| crystal | symmetry | system | functional | CBM depth below vacuum [eV] |
|---|---|---|---|---|
| BaAl2Te4 | P4/nbm | (101) surface, 5.2 Å film | HSE06 hybrid DFT | 2.76 |